Calculations on C4H5N3Se [P-1] (at 4.5 GPa) with HSE06+D3 yield a calculated smallest direct gap of 4.223 eV. Calculations on Mg2Cd5Te7 [#160] (ε_biax = +2.25% in the (0001) plane) with DFT (r2SCAN) yield a calculated smallest direct gap of 1.317 eV.